Relaxed structures from a DFT study of these cases:
- tricarbonyl(1,3-cyclohexadiene)ruthenium adsorbed on a full inhibitor layer of trimethoxy(propyl)silane (bound by Si(nPr)(OMe)3 → SiC5H13O2* + CH3O*; 1.7 per nm²) on bare TiN(100)
- the reaction Ru(chd)(CO)3 → Ru(chd)(CO)2* + CO* (Ru(chd)(CO)3 = tricarbonyl(1,3-cyclohexadiene)ruthenium) at a full inhibitor layer of trimethoxy(propyl)silane (bound by Si(nPr)(OMe)3 → SiC5H13O2* + CH3O*; 1.7 per nm²) on bare TiN(100)
- the reaction [CH3O]* + Ru(chd)(CO)3 → [CH3O]Ru(chd)(CO)2* + CO (Ru(chd)(CO)3 = tricarbonyl(1,3-cyclohexadiene)ruthenium) at a full inhibitor layer of trimethoxy(propyl)silane (bound by Si(nPr)(OMe)3 → SiC5H13O2* + CH3O*; 1.7 per nm²) on bare TiN(100)
- tricarbonyl(1,3-cyclohexadiene)ruthenium adsorbed on a full inhibitor layer of trimethoxy(propyl)silane (bound by Si(nPr)(OMe)3 → SiC5H13O2* + CH3O*; 1.7 per nm²), less one molecule per cell, on bare TiN(100)
- the reaction Ru(chd)(CO)3 → Ru(chd)(CO)2* + CO* (Ru(chd)(CO)3 = tricarbonyl(1,3-cyclohexadiene)ruthenium) at a full inhibitor layer of trimethoxy(propyl)silane (bound by Si(nPr)(OMe)3 → SiC5H13O2* + CH3O*; 1.7 per nm²), less one molecule per cell, on bare TiN(100)
- the reaction [CH3O]* + Ru(chd)(CO)3 → [CH3O]Ru(chd)(CO)2* + CO (Ru(chd)(CO)3 = tricarbonyl(1,3-cyclohexadiene)ruthenium) at a full inhibitor layer of trimethoxy(propyl)silane (bound by Si(nPr)(OMe)3 → SiC5H13O2* + CH3O*; 1.7 per nm²), less one molecule per cell, on bare TiN(100)

They can include metastable forms and reference structures, such as a clean host or a free molecule. Learned potentials proposed many of the starting structures, and made any amorphous part.

A slab (C27H56N80O12RuSi3Ti80), relaxed in r2SCAN+rVV10 with the first 80 atoms held:
259
Lattice="13.3585 0 0 0 13.3585 0 0 0 30" pbc="T T F"
N 0 0 6
N 6.679 0 6
Ti 4.676 0.668 6
Ti 11.355 0.668 6
N 2.672 1.336 6
N 9.351 1.336 6
Ti 0.668 2.004 6
Ti 7.347 2.004 6
N 5.343 2.672 6
N 12.023 2.672 6
Ti 3.34 3.34 6
Ti 10.019 3.34 6
N 1.336 4.008 6
N 8.015 4.008 6
Ti 6.011 4.676 6
Ti 12.691 4.676 6
N 4.008 5.343 6
N 10.687 5.343 6
Ti 2.004 6.011 6
Ti 8.683 6.011 6
N 0 6.679 6
N 6.679 6.679 6
Ti 4.676 7.347 6
Ti 11.355 7.347 6
N 2.672 8.015 6
N 9.351 8.015 6
Ti 0.668 8.683 6
Ti 7.347 8.683 6
N 5.343 9.351 6
N 12.023 9.351 6
Ti 3.34 10.019 6
Ti 10.019 10.019 6
N 1.336 10.687 6
N 8.015 10.687 6
Ti 6.011 11.355 6
Ti 12.691 11.355 6
N 4.008 12.023 6
N 10.687 12.023 6
Ti 2.004 12.691 6
Ti 8.683 12.691 6
Ti 0 0 8.112
Ti 6.679 0 8.112
N 4.676 0.668 8.112
N 11.355 0.668 8.112
Ti 2.672 1.336 8.112
Ti 9.351 1.336 8.112
N 0.668 2.004 8.112
N 7.347 2.004 8.112
Ti 5.343 2.672 8.112
Ti 12.023 2.672 8.112
N 3.34 3.34 8.112
N 10.019 3.34 8.112
Ti 1.336 4.008 8.112
Ti 8.015 4.008 8.112
N 6.011 4.676 8.112
N 12.691 4.676 8.112
Ti 4.008 5.343 8.112
Ti 10.687 5.343 8.112
N 2.004 6.011 8.112
N 8.683 6.011 8.112
Ti 0 6.679 8.112
Ti 6.679 6.679 8.112
N 4.676 7.347 8.112
N 11.355 7.347 8.112
Ti 2.672 8.015 8.112
Ti 9.351 8.015 8.112
N 0.668 8.683 8.112
N 7.347 8.683 8.112
Ti 5.343 9.351 8.112
Ti 12.023 9.351 8.112
N 3.34 10.019 8.112
N 10.019 10.019 8.112
Ti 1.336 10.687 8.112
Ti 8.015 10.687 8.112
N 6.011 11.355 8.112
N 12.691 11.355 8.112
Ti 4.008 12.023 8.112
Ti 10.687 12.023 8.112
N 2.004 12.691 8.112
N 8.683 12.691 8.112
N 6.682 0.001 10.229
Ti 11.379 0.632 10.228
Ti 4.658 0.689 10.226
N 9.356 1.333 10.234
Ti 0.688 1.967 10.223
Ti 7.335 1.996 10.19
N 5.344 2.672 10.249
N 12.037 2.664 10.243
Ti 3.345 3.331 10.218
Ti 10.018 3.333 10.223
N 1.337 4.005 10.231
N 8.002 3.998 10.235
Ti 5.979 4.671 10.21
Ti 12.696 4.693 10.22
N 10.691 5.346 10.231
Ti 2.025 6.03 10.236
Ti 8.689 6.003 10.222
N 0.006 6.674 10.231
N 6.673 6.677 10.228
Ti 4.656 7.348 10.219
Ti 11.362 7.345 10.188
N 2.669 8.024 10.247
N 9.355 8.02 10.238
Ti 0.657 8.666 10.246
Ti 7.33 8.689 10.228
N 5.336 9.352 10.242
N 12.024 9.355 10.239
Ti 3.343 10.004 10.178
Ti 10.045 10.037 10.206
N 1.335 10.691 10.248
N 8.023 10.686 10.227
Ti 6.011 11.362 10.222
Ti 12.676 11.377 10.244
N 3.996 12.021 10.234
Ti 1.985 12.724 10.23
Ti 8.706 12.691 10.208
N 0.003 13.355 10.208
N 2.67 1.34 10.271
N 4.005 5.341 10.262
N 10.689 12.025 10.267
Ti 9.45 1.318 12.215
Ti 12.042 2.694 12.219
Ti 1.36 4.004 12.217
Ti 8.041 4.091 12.215
Ti 10.656 5.25 12.211
Ti 6.666 6.66 12.213
Ti 9.239 8.022 12.218
Ti 1.274 10.703 12.217
Ti 8.044 10.697 12.209
Ti 4.006 12.111 12.204
N 4.672 0.668 12.345
N 0.669 2.04 12.317
Ti 5.23 2.717 12.283
N 3.336 3.344 12.327
N 6.033 4.67 12.309
Ti 0.09 6.627 12.27
N 4.681 7.363 12.314
Ti 2.633 7.913 12.295
Ti 5.476 9.348 12.289
Ti 12.034 9.467 12.276
N 10.007 10.007 12.327
N 2.028 12.683 12.347
N 8.682 12.698 12.327
Ti 6.668 13.224 12.254
Ti 13.338 0 12.367
N 11.334 0.695 12.351
N 10.024 3.329 12.396
N 12.688 4.662 12.37
N 2.007 5.992 12.41
N 8.677 6.007 12.403
N 0.655 8.689 12.355
N 7.355 8.681 12.414
N 6.011 11.347 12.366
N 12.692 11.337 12.377
Ti 2.638 1.32 12.534
Ti 4.023 5.37 12.481
Ti 10.666 12.02 12.536
N 7.393 2.015 12.665
N 11.293 7.314 12.652
N 3.315 10.071 12.707
Si 7.111 1.757 14.318
Si 11.63 7.452 14.307
O 6.692 0.136 14.436
O 2.6 1.502 14.419
O 4.265 5.415 14.385
Si 3.452 9.782 14.374
O 10.556 11.977 14.424
C 13.291 0.022 14.46
O 13.118 6.724 14.548
O 11.868 9.089 14.486
O 5.094 9.54 14.542
O 5.756 2.647 14.625
H 5.757 6.833 14.598
O 2.7 8.313 14.554
H 2.356 3.536 14.683
H 9.116 10.534 14.775
H 9.117 3.929 14.881
H 4.692 0.142 14.998
H 0.891 2.536 14.957
H 6.233 5.15 14.956
C 5.401 5.87 15.023
H 8.64 7.824 14.961
H 1.778 11.343 14.994
H 5.55 11.933 15.045
H 9.328 1.348 15.141
C 1.988 2.567 15.07
H 12.619 4.772 15.111
H 0.978 5.212 15.192
H 0.388 9.458 15.246
C 9.517 11.478 15.194
H 10.121 5.82 15.303
H 6.98 9.274 15.25
H 8.682 12.19 15.269
C 5.631 12.999 15.251
C 13.323 5.566 15.371
H 12.538 10.778 15.4
C 8.497 1.962 15.53
H 2.842 6.494 15.478
C 12.704 9.702 15.463
C 2.692 11.036 15.526
H 3.282 11.958 15.544
C 10.452 6.823 15.595
C 5.97 9.373 15.647
O 13.231 13.354 15.621
C 2.605 7.523 15.744
C 8.996 3.375 15.823
H 4.468 3.686 15.816
C 5.114 2.817 15.898
H 11.094 2.879 15.948
C 9.232 7.699 15.88
H 4.513 1.942 16.139
H 2.207 2.555 16.145
H 5.213 6.06 16.094
H 1.594 7.6 16.143
H 5.716 8.47 16.205
H 9.56 8.702 16.167
H 9.859 11.247 16.216
H 5.927 10.237 16.313
H 5.86 13.154 16.311
H 8.241 3.918 16.402
H 13.213 5.825 16.425
H 8.213 1.462 16.466
H 11.016 6.683 16.527
H 3.318 7.873 16.496
H 12.446 9.341 16.465
C 10.321 3.345 16.567
H 7.889 6.172 16.631
H 5.869 2.981 16.673
H 10.669 4.336 16.858
C 8.351 7.102 16.971
H 1.739 9.716 16.968
C 2.312 10.646 16.962
H 7.553 7.782 17.272
H 1.636 11.417 17.343
H 10.539 0.237 17.447
H 10.238 2.745 17.474
H 11.847 11.494 17.593
H 4.13 9.665 17.661
C 13.297 2.404 17.824
Ru 0.072 0.536 17.861
C 1.944 0.534 17.854
O 3.1 0.546 17.897
H 8.944 6.873 17.86
C 3.494 10.517 17.912
H 4.113 11.417 17.889
O 13.225 3.548 17.978
C 11.251 0.143 18.263
C 11.984 12.283 18.326
H 3.156 10.376 18.941
C 13.066 12.244 19.231
H 0.36 11.384 19.313
H 10.568 1.86 19.357
C 10.89 0.838 19.564
C 13.277 0.144 19.93
H 10.029 0.33 20.016
H 0.828 0.213 20.521
C 12.079 0.841 20.54
H 12.362 1.866 20.793
H 11.811 0.351 21.484

A slab (C27H56N80O12RuSi3Ti80), relaxed in r2SCAN+rVV10 with the first 80 atoms held:
259
Lattice="13.3585 0 0 0 13.3585 0 0 0 30" pbc="T T F"
N 0 0 6
N 6.679 0 6
Ti 4.676 0.668 6
Ti 11.355 0.668 6
N 2.672 1.336 6
N 9.351 1.336 6
Ti 0.668 2.004 6
Ti 7.347 2.004 6
N 5.343 2.672 6
N 12.023 2.672 6
Ti 3.34 3.34 6
Ti 10.019 3.34 6
N 1.336 4.008 6
N 8.015 4.008 6
Ti 6.011 4.676 6
Ti 12.691 4.676 6
N 4.008 5.343 6
N 10.687 5.343 6
Ti 2.004 6.011 6
Ti 8.683 6.011 6
N 0 6.679 6
N 6.679 6.679 6
Ti 4.676 7.347 6
Ti 11.355 7.347 6
N 2.672 8.015 6
N 9.351 8.015 6
Ti 0.668 8.683 6
Ti 7.347 8.683 6
N 5.343 9.351 6
N 12.023 9.351 6
Ti 3.34 10.019 6
Ti 10.019 10.019 6
N 1.336 10.687 6
N 8.015 10.687 6
Ti 6.011 11.355 6
Ti 12.691 11.355 6
N 4.008 12.023 6
N 10.687 12.023 6
Ti 2.004 12.691 6
Ti 8.683 12.691 6
Ti 0 0 8.112
Ti 6.679 0 8.112
N 4.676 0.668 8.112
N 11.355 0.668 8.112
Ti 2.672 1.336 8.112
Ti 9.351 1.336 8.112
N 0.668 2.004 8.112
N 7.347 2.004 8.112
Ti 5.343 2.672 8.112
Ti 12.023 2.672 8.112
N 3.34 3.34 8.112
N 10.019 3.34 8.112
Ti 1.336 4.008 8.112
Ti 8.015 4.008 8.112
N 6.011 4.676 8.112
N 12.691 4.676 8.112
Ti 4.008 5.343 8.112
Ti 10.687 5.343 8.112
N 2.004 6.011 8.112
N 8.683 6.011 8.112
Ti 0 6.679 8.112
Ti 6.679 6.679 8.112
N 4.676 7.347 8.112
N 11.355 7.347 8.112
Ti 2.672 8.015 8.112
Ti 9.351 8.015 8.112
N 0.668 8.683 8.112
N 7.347 8.683 8.112
Ti 5.343 9.351 8.112
Ti 12.023 9.351 8.112
N 3.34 10.019 8.112
N 10.019 10.019 8.112
Ti 1.336 10.687 8.112
Ti 8.015 10.687 8.112
N 6.011 11.355 8.112
N 12.691 11.355 8.112
Ti 4.008 12.023 8.112
Ti 10.687 12.023 8.112
N 2.004 12.691 8.112
N 8.683 12.691 8.112
N 6.682 0.001 10.229
Ti 11.377 0.632 10.223
Ti 4.659 0.689 10.229
N 9.355 1.334 10.232
Ti 0.687 1.971 10.221
Ti 7.336 1.996 10.19
N 12.036 2.665 10.241
Ti 3.347 3.333 10.22
Ti 10.018 3.334 10.223
N 1.337 4.004 10.231
N 8.003 3.999 10.236
Ti 5.979 4.671 10.21
Ti 12.697 4.694 10.219
N 10.691 5.346 10.231
Ti 2.024 6.028 10.236
Ti 8.689 6.003 10.222
N 0.007 6.674 10.232
N 6.673 6.677 10.229
Ti 4.656 7.347 10.219
Ti 11.363 7.346 10.189
N 2.669 8.023 10.248
N 9.355 8.02 10.239
Ti 0.657 8.665 10.245
Ti 7.331 8.688 10.229
N 5.336 9.351 10.243
N 12.024 9.353 10.242
Ti 3.343 10.005 10.185
Ti 10.045 10.037 10.206
N 1.335 10.69 10.244
N 8.023 10.686 10.227
Ti 6.009 11.363 10.222
Ti 12.676 11.373 10.243
N 3.996 12.023 10.233
Ti 1.987 12.722 10.229
Ti 8.705 12.69 10.207
N 0.003 13.356 10.203
N 2.67 1.342 10.274
N 5.344 2.673 10.251
N 4.006 5.342 10.263
N 10.688 12.024 10.265
Ti 9.451 1.318 12.212
Ti 12.042 2.693 12.216
Ti 1.359 4.005 12.219
Ti 8.042 4.091 12.215
Ti 10.657 5.25 12.212
Ti 6.665 6.661 12.216
Ti 9.24 8.022 12.221
Ti 1.274 10.705 12.214
Ti 8.043 10.696 12.209
Ti 4.006 12.114 12.203
N 11.339 0.694 12.348
N 0.663 2.031 12.319
Ti 5.233 2.715 12.287
N 3.338 3.344 12.332
N 6.033 4.67 12.309
Ti 0.09 6.627 12.273
N 4.68 7.364 12.314
Ti 2.633 7.913 12.297
Ti 5.475 9.35 12.289
Ti 12.036 9.465 12.283
N 10.006 10.006 12.325
N 2.024 12.684 12.347
N 8.681 12.698 12.323
Ti 6.665 13.226 12.254
Ti 13.339 13.355 12.338
N 4.673 0.67 12.353
N 10.025 3.329 12.394
N 12.688 4.66 12.37
N 2.008 5.992 12.409
N 8.678 6.007 12.402
N 0.656 8.69 12.352
N 7.355 8.682 12.416
N 6.011 11.349 12.364
N 12.692 11.34 12.378
Ti 2.636 1.323 12.503
Ti 4.022 5.369 12.49
Ti 10.664 12.018 12.531
N 7.399 2.015 12.664
N 11.294 7.312 12.659
N 3.319 10.068 12.686
Si 7.134 1.754 14.32
Si 11.638 7.438 14.316
O 6.697 0.135 14.434
O 2.57 1.499 14.439
O 4.266 5.427 14.386
Si 3.443 9.802 14.36
O 10.55 11.977 14.409
O 13.139 6.728 14.531
O 11.855 9.076 14.496
O 5.084 9.574 14.548
C 13.297 13.316 14.466
O 5.781 2.651 14.623
H 2.273 3.535 14.633
H 5.766 6.84 14.579
O 2.696 8.339 14.562
H 9.181 10.486 14.819
H 0.824 2.496 14.931
H 9.314 3.812 14.893
H 6.239 5.158 14.944
H 1.683 11.277 14.911
H 4.707 0.147 15.019
C 1.919 2.557 15.015
C 5.411 5.883 15.017
H 8.636 7.691 14.959
H 9.327 1.245 15.125
H 12.707 4.775 15.143
H 5.561 11.938 15.081
H 1.055 5.274 15.197
H 6.941 9.111 15.232
C 9.533 11.464 15.199
H 8.665 12.14 15.236
H 10.193 5.756 15.336
H 3.154 12.057 15.316
C 5.648 13.007 15.268
C 0.031 5.596 15.377
H 0.316 9.475 15.382
C 2.636 11.098 15.435
C 8.536 1.905 15.524
H 2.882 6.553 15.548
C 12.616 9.694 15.535
H 12.429 10.766 15.481
C 10.486 6.777 15.611
C 5.958 9.335 15.644
O 13.256 13.245 15.608
C 9.122 3.279 15.833
H 4.453 3.7 15.761
C 2.63 7.585 15.781
C 5.104 2.838 15.874
C 9.234 7.614 15.879
H 4.499 1.965 16.111
H 2.145 2.61 16.134
H 11.179 2.641 16.055
H 5.228 6.077 16.084
H 9.526 8.635 16.139
H 1.622 7.658 16.192
H 5.617 8.485 16.237
H 9.883 11.302 16.23
H 6.029 10.22 16.281
H 5.894 13.177 16.322
H 8.386 3.876 16.383
H 13.283 5.88 16.424
H 8.232 1.407 16.456
H 11.054 6.671 16.545
H 3.344 7.967 16.515
H 12.3 9.313 16.512
C 10.415 3.175 16.631
H 5.833 3.023 16.67
H 7.96 6.055 16.685
H 10.815 4.151 16.904
C 2.326 10.856 16.919
C 8.378 7.016 16.99
H 1.761 9.927 17.04
H 2.822 0.422 17.267
H 7.548 7.67 17.262
H 1.663 11.657 17.26
H 10.257 2.617 17.557
H 4.166 9.926 17.619
H 4.188 11.691 17.66
C 3.556 10.811 17.813
H 0.424 0.553 17.85
H 8.98 6.848 17.887
C 3.025 4.597 18.016
Ru 2 3.037 18.091
O 3.65 5.571 18.065
C 2.506 0.892 18.196
C 0.37 3.914 18.392
C 1.135 0.99 18.541
H 4.477 1.689 18.746
O 12.746 4.427 18.729
H 3.274 10.79 18.867
C 3.418 1.655 18.968
C 0.719 1.022 19.998
C 2.779 2.462 19.989
H 13.07 1.434 20.071
H 0.658 13.351 20.375
H 3.413 3.181 20.499
C 1.702 1.842 20.85
H 1.177 2.635 21.386
H 2.174 1.212 21.615

A slab (C27H56N80O12RuSi3Ti80), relaxed in r2SCAN+rVV10 with the first 80 atoms held:
259
Lattice="13.3585 0 0 0 13.3585 0 0 0 30" pbc="T T F"
N 0 0 6
N 6.679 0 6
Ti 4.676 0.668 6
Ti 11.355 0.668 6
N 2.672 1.336 6
N 9.351 1.336 6
Ti 0.668 2.004 6
Ti 7.347 2.004 6
N 5.343 2.672 6
N 12.023 2.672 6
Ti 3.34 3.34 6
Ti 10.019 3.34 6
N 1.336 4.008 6
N 8.015 4.008 6
Ti 6.011 4.676 6
Ti 12.691 4.676 6
N 4.008 5.343 6
N 10.687 5.343 6
Ti 2.004 6.011 6
Ti 8.683 6.011 6
N 0 6.679 6
N 6.679 6.679 6
Ti 4.676 7.347 6
Ti 11.355 7.347 6
N 2.672 8.015 6
N 9.351 8.015 6
Ti 0.668 8.683 6
Ti 7.347 8.683 6
N 5.343 9.351 6
N 12.023 9.351 6
Ti 3.34 10.019 6
Ti 10.019 10.019 6
N 1.336 10.687 6
N 8.015 10.687 6
Ti 6.011 11.355 6
Ti 12.691 11.355 6
N 4.008 12.023 6
N 10.687 12.023 6
Ti 2.004 12.691 6
Ti 8.683 12.691 6
Ti 0 0 8.112
Ti 6.679 0 8.112
N 4.676 0.668 8.112
N 11.355 0.668 8.112
Ti 2.672 1.336 8.112
Ti 9.351 1.336 8.112
N 0.668 2.004 8.112
N 7.347 2.004 8.112
Ti 5.343 2.672 8.112
Ti 12.023 2.672 8.112
N 3.34 3.34 8.112
N 10.019 3.34 8.112
Ti 1.336 4.008 8.112
Ti 8.015 4.008 8.112
N 6.011 4.676 8.112
N 12.691 4.676 8.112
Ti 4.008 5.343 8.112
Ti 10.687 5.343 8.112
N 2.004 6.011 8.112
N 8.683 6.011 8.112
Ti 0 6.679 8.112
Ti 6.679 6.679 8.112
N 4.676 7.347 8.112
N 11.355 7.347 8.112
Ti 2.672 8.015 8.112
Ti 9.351 8.015 8.112
N 0.668 8.683 8.112
N 7.347 8.683 8.112
Ti 5.343 9.351 8.112
Ti 12.023 9.351 8.112
N 3.34 10.019 8.112
N 10.019 10.019 8.112
Ti 1.336 10.687 8.112
Ti 8.015 10.687 8.112
N 6.011 11.355 8.112
N 12.691 11.355 8.112
Ti 4.008 12.023 8.112
Ti 10.687 12.023 8.112
N 2.004 12.691 8.112
N 8.683 12.691 8.112
Ti 3.343 10.004 10.141
N 6.678 -0.001 10.231
Ti 11.381 0.645 10.215
Ti 4.655 0.684 10.227
N 9.355 1.333 10.227
Ti 0.673 1.974 10.226
Ti 7.332 1.998 10.207
N 5.341 2.672 10.243
Ti 3.343 3.328 10.21
Ti 10.042 3.327 10.227
N 1.336 4.007 10.233
N 8.008 3.999 10.231
Ti 5.976 4.673 10.201
Ti 12.69 4.667 10.232
N 10.695 5.345 10.232
Ti 2.02 6.034 10.242
Ti 8.693 6.002 10.217
N 0.007 6.67 10.244
N 6.674 6.678 10.223
Ti 4.655 7.354 10.214
Ti 11.37 7.35 10.22
N 9.352 8.02 10.232
Ti 7.326 8.692 10.227
N 5.331 9.354 10.242
N 12.03 9.356 10.228
Ti 10.047 10.032 10.202
N 8.019 10.686 10.22
Ti 6 11.364 10.233
Ti 12.681 11.367 10.236
N 3.994 12.018 10.246
Ti 1.995 12.719 10.225
Ti 8.704 12.685 10.194
N 0.003 0 10.273
N 2.667 1.338 10.268
N 12.037 2.659 10.259
N 4.004 5.345 10.256
N 2.67 8.028 10.252
Ti 0.665 8.676 10.251
N 1.343 10.694 10.257
N 10.69 12.023 10.26
Ti 9.44 1.315 12.197
Ti 1.359 4.011 12.223
Ti 8.046 4.095 12.206
Ti 10.662 5.248 12.215
Ti 6.669 6.66 12.206
Ti 9.238 8.023 12.209
Ti 1.292 10.713 12.241
Ti 8.036 10.699 12.204
Ti 4.003 12.098 12.228
N 11.319 0.647 12.287
N 4.668 0.664 12.344
N 0.69 2.022 12.275
Ti 5.232 2.72 12.274
N 3.344 3.359 12.29
N 6.037 4.671 12.293
Ti 0.078 6.626 12.28
N 4.683 7.363 12.296
Ti 2.632 7.915 12.311
Ti 5.476 9.346 12.297
Ti 12.05 9.472 12.263
N 10.01 10 12.304
N 8.673 12.702 12.281
Ti 6.665 13.233 12.257
Ti 12.034 2.687 12.367
N 10.019 3.325 12.392
N 12.689 4.659 12.379
N 2.008 5.995 12.414
N 8.683 6.01 12.392
N 0.664 8.688 12.357
N 7.355 8.682 12.405
N 6.009 11.35 12.378
N 12.702 11.371 12.415
N 2.003 12.699 12.394
Ti 13.335 13.356 12.427
Ti 4.029 5.374 12.467
Ti 10.653 12.018 12.523
Ti 2.634 1.329 12.555
N 7.386 2.022 12.628
N 11.308 7.337 12.602
N 3.314 10.081 12.828
Si 7.127 1.811 14.296
Si 11.553 7.537 14.276
O 6.774 0.177 14.437
O 2.615 1.705 14.369
O 12.246 2.058 14.371
O 4.304 5.42 14.354
O 11.975 9.144 14.448
O 10.321 11.92 14.369
H 5.796 6.837 14.534
O 5.188 9.397 14.518
Si 3.536 9.671 14.466
H 8.302 11.474 14.503
C 12.809 0.984 14.644
O 5.735 2.649 14.591
O 12.936 6.692 14.642
O 2.761 8.202 14.552
H 1.086 3.056 14.675
H 2.752 3.743 14.663
H 9.092 4.145 14.838
H 6.269 5.159 14.923
H 9.239 7.732 14.929
C 2.139 2.88 14.953
C 5.443 5.884 14.98
H 0.619 9.188 14.961
H 9.436 10.175 15.006
C 9.278 11.265 14.995
H 4.795 0.073 15.065
H 9.392 1.694 15.137
H 12.386 4.711 15.06
H 7.129 9.146 15.067
H 5.751 11.924 15.123
H 13.066 10.718 15.163
C 13.034 9.634 15.279
C 5.771 12.998 15.3
H 9.825 6.165 15.387
H 2.675 6.338 15.386
C 10.103 7.223 15.393
H 2.042 11.303 15.365
C 8.478 2.189 15.5
H 0.666 5.195 15.527
C 12.988 5.52 15.478
C 6.158 9.263 15.549
C 2.541 7.37 15.699
C 8.793 3.66 15.778
C 2.955 10.844 15.775
H 3.656 11.683 15.807
C 5.138 2.782 15.894
H 4.616 3.734 15.92
H 2.158 2.811 16.046
H 5.258 6.097 16.046
H 9.161 11.604 16.035
H 4.429 1.975 16.062
H 7.895 4.185 16.123
H 1.533 7.538 16.078
H 5.956 8.383 16.16
H 6.173 10.148 16.189
H 11.455 11.555 16.154
H 12.832 9.386 16.323
H 6.018 13.197 16.347
H 10.302 0.363 16.438
H 8.245 1.672 16.441
H 10.79 3.232 16.476
H 12.644 5.759 16.485
H 3.269 7.6 16.48
C 1.7 0.329 16.635
Ru 13.174 0.479 16.662
H 5.919 2.765 16.661
C 9.911 3.791 16.802
C 10.259 7.742 16.829
H 10.562 8.794 16.808
O 2.823 0.312 16.939
H 10.209 4.827 16.973
C 11.703 12.204 16.979
C 11.049 0.105 17.181
C 13.186 2.257 17.187
H 8.178 8.204 17.187
H 1.95 9.575 17.225
C 2.671 10.397 17.217
H 11.067 7.2 17.333
O 13.191 3.326 17.64
C 8.974 7.605 17.636
H 4.399 9.121 17.622
H 8.634 6.566 17.661
H 0.082 11.108 17.703
H 2.188 11.233 17.727
H 9.594 3.382 17.764
C 12.802 11.973 17.833
C 3.904 10.009 18.019
H 4.634 10.823 18.022
C 10.744 0.537 18.602
H 10.454 1.589 18.612
H 9.108 7.943 18.664
C 13.087 13.001 18.778
H 9.877 13.334 18.979
H 3.641 9.799 19.057
H 0.666 12.921 19.323
C 11.956 0.314 19.523
H 12.309 1.264 19.93
H 11.668 13.057 20.386
